Formula	Symmetry	System	Theory	Remark	N↑ − N↓ in the atom's Voronoi cell [electrons]
4H-SiC	-	complex of magnesium substituting for silicon and oxygen substituting for carbon, 4H polytype, charge +1, spin 1/2, on the hexagonal site of C and the quasi-cubic site of Si, about C1 symmetry, nucleus: Si with 4 C at 1.86 to 1.90 Å, 1.86 Å from the atom with the most spin	DD-PBE0 on HSE06 geometries	-	0.008
monoclinic HfO2	P21/c	F on O's site next to La on Hf's site, charge -1, spin 1/2, on the O site with 3 Hf at a mean 2.08 Å, about C1 symmetry, nucleus: La with 6 O at 2.22 to 2.43 Å and 1 F at 2.34 Å, part of the defect, 4.23 Å from the atom with the most spin	PBEsol on HSE06 geometries	this charge is never the stable one	0.001